- Na2CdSTe in P3m1, +3.38% shear strain between [1-100] and [0001]: HSE06 calculated Eg (direct) 2.161 eV, total energy per atom referenced to zero strain 1.237 meV per atom, τ_shear 0.445 GPa
- Ag2GaInO4 in P-3m1: PBEsol0 calculated Eg (direct) 3.373 eV
- Sr3BAsO3 in P63/mmc: HSE06 calculated Eg (direct) 2.959 eV
- MgHgZnSe3 in P3m1, -3% equibiaxial strain in (11-20), other strain components zero: HSE06 calculated Eg (direct) 1.289 eV, total energy per atom referenced to zero strain 18.86 meV per atom, mean biaxial stress (tension positive) -4.048 GPa
- ZnS in P3m1, under biaxial strain of +0.8% in the (0001) plane: HISS calculated Eg (direct) 3.900 eV [measured: unstrained ZnS (sphalerite, F-43m): band gap 3.6 eV (at Γ)]
- InAlSb2 in R3m, +1.5% equibiaxial strain in (0001), other strain components zero: HSE06 calculated Eg (direct) 0.894 eV
- Ba2HfZrO6 in Fm-3m: DD-r2SCANH calculated Eg (direct) 5.672 eV
- SrMg2N2 in P-3m1, +2% equibiaxial strain in (0001), other strain components zero: PBEsol calculated Eg (direct) 1.624 eV